DFT results

compound; system; method; remark; log10 of the Eyring rate per bond in s⁻¹ (80 °C, 1 mol/L of etchant)
SiH2(OH)-SiH(SiH3)2 + HO2⁻ reaction in water (Si–Si bond oxidation, silicon cluster model); explicit solvation by 3 extra waters, 1 molar etchant, oxidation in more than one elementary step; ωB97M-V/C-PCM//B3LYP-D4; "this method missed its lab check; the change with temperature is unreliable"; 8.7